{"compound": "Li2BaCaP2", "space_group": "P-3m1", "system": "Rb substitutional on Ba, 1 out of 4", "method": "r2SCAN", "substitutional energy [eV]": 2.36}
{"compound": "Sc3Si5", "space_group": "P31m", "system": "neutral interstitial H atom, periodic cell with 24 atoms", "method": "r2SCAN", "density of states N(E) averaged over approximately E_F ± 0.4 eV [states/eV per atom]": 0.264}
{"compound": "Ti2MoFe", "space_group": "P4/mmm", "system": "(110)-oriented surface, 8.5 Å thick", "method": "LDA", "calculated band gap [eV]": 0.00}
{"compound": "Rb2NaLiCu2As2", "space_group": "Pm", "method": "r2SCAN", "cell volume per atom [Å3/atom]": 27.0}